DFT results

- m-ZrO$_2$, complex of carbon substituting for oxygen and chlorine substituting for oxygen: DFT (r2SCAN) (remark: the host may rearrange around C_O–Cl_O(+7); C_O–Cl_O(+7) may not be converged; C_O(+6) may not be converged; a level of C_O–Cl_O may be missing) association energy (positive = bound) for ($\mathrm{C_{O}}$-$\mathrm{Cl_{O}}$)$^{•••••••}$ from $\mathrm{C_{O}}^{••••••}$ + $\mathrm{Cl_{O}}^{•}$ -0.17 eV
- cubic MgO (space group No. 225), complex of titanium substituting for magnesium and an oxygen vacancy defect: DFT (r2SCAN) (remark: Ti_Mg–v_O(+4) may not be converged) association energy (positive = bound) for ($\mathrm{Ti_{Mg}}$-$\mathrm{Vac_{O}}$)$^{••••}$ from $\mathrm{Ti_{Mg}}^{••}$ + $\mathrm{Vac_{O}}^{••}$ -1.95 eV
- cubic C (space group No. 227), complex of a substitutional germanium dopant and hydrogen in an interstitial position: hybrid DFT (HSE06) (remark: Ge_C–H_i(0) is lower with its parts further apart) association energy (positive = bound) for ($\mathrm{Ge_{C}}$-$\mathrm{H_{i}}$)$^{×}$ from $\mathrm{Ge_{C}}^{×}$ + $\mathrm{H_{i}}^{×}$ -0.37 eV
- monoclinic HfO$_2$ (space group No. 14), complex of aluminum substituting for hafnium and tin substituting for hafnium: hybrid DFT (HSE06) (remark: the host may rearrange around Al_Hf–Sn_Hf(+1); the host may rearrange around Al_Hf(+1)) association energy (positive = bound) for ($\mathrm{Al_{Hf}}$-$\mathrm{Sn_{Hf}}$)$^{•}$ from $\mathrm{Al_{Hf}}^{•}$ + $\mathrm{Sn_{Hf}}^{×}$ 0.16 eV
- C-type Sc$_2$O$_3$, complex of silicon substituting for scandium and silicon substituting for scandium: hybrid DFT (HSE06) (remark: some electrons of Si_Sc–Si_Sc(-4) may be the host's own) association energy (positive = bound) for ($\mathrm{Si_{Sc}}$-$\mathrm{Si_{Sc}}$)′′′′ from $\mathrm{Si_{Sc}}$′ + $\mathrm{Si_{Sc}}$′ + 2 e⁻ 1.19 eV
- wurtzite GaN (space group No. 186), complex of fluorine substituting for nitrogen and fluorine substituting for nitrogen: hybrid DFT (HSE06) association energy (positive = bound) for p-type limit, E$_F$ = E$_v$ -1.74 eV, association energy (positive = bound) for E$_F$ = E$_v$ + E$_g$/2 -1.16 eV, association energy (positive = bound) for n-type limit, E$_F$ = E$_c$ 1.22 eV, association energy (positive = bound) for neutral defects 1.22 eV
- monoclinic ordered Hf$_{0.5}$Zr$_{0.5}$O$_2$ (space group No. 7), complex of silicon substituting for hafnium and tantalum substituting for hafnium, modeled as an ordered alloy: PBE0 association energy (positive = bound) for ($\mathrm{Si_{Hf}}$-$\mathrm{Ta_{Hf}}$)$^{••}$ from $\mathrm{Si_{Hf}}^{•}$ + $\mathrm{Ta_{Hf}}^{•}$ 0.14 eV, association energy (positive = bound) for ($\mathrm{Si_{Hf}}$-$\mathrm{Ta_{Hf}}$)$^{•}$ from $\mathrm{Si_{Hf}}^{×}$ + $\mathrm{Ta_{Hf}}^{•}$ 0.39 eV, association energy (positive = bound) for ($\mathrm{Si_{Hf}}$-$\mathrm{Ta_{Hf}}$)′ from $\mathrm{Si_{Hf}}$′ + $\mathrm{Ta_{Hf}}^{×}$ 0.34 eV
- zinc blende GaAs (space group No. 216), complex of boron substituting for gallium and a gallium antisite on the arsenic site: DFT (r2SCAN) (remark: B_Ga–Ga_As(-2) can rearrange into a lower defect; B_Ga–Ga_As can rearrange into a lower defect) association energy (positive = bound) for ($\mathrm{B_{Ga}}$-$\mathrm{Ga_{As}}$)′′ from $\mathrm{B_{Ga}}^{×}$ + $\mathrm{Ga_{As}}$′′ 0.37 eV